Calculated properties

When yttrium scandium oxide (Y3ScO6) in Ia-3 is calculated with hybrid DFT (HSE06), the calculated direct gap E_g^dir is 5.37 eV and the calculated E_g (with SOC) is 5.36 eV. When Sr2CaAg3 intermetallic in P-3m1 is calculated with DFT (r2SCAN), the calculated energy band gap is 0.00 eV. We ran DFT (r2SCAN) on La4Fe3In16 intermetallic in P4/mmm and found that its lanthanum 5d density of states at the Fermi energy per eV per lanthanum atom is 0.39, its lanthanum 4f density of states at the Fermi energy per eV per lanthanum atom is 0.12, its iron 3d density of states at the Fermi energy per eV per iron atom is 0.87, its indium 5s density of states at the Fermi energy per eV per indium atom is 0.061 and its indium 5p density of states at the Fermi energy per eV per indium atom is 0.22. We ran DFT (r2SCAN) on TlFeTiS3 in P-1 and found that its hole eff. mass (9° from ab-plane normal) is 3.2 m_e, its hole effective mass at 13° from [1−10] is 7.0 m_e and its effective mass of holes in the [110] direction is 46 m_e.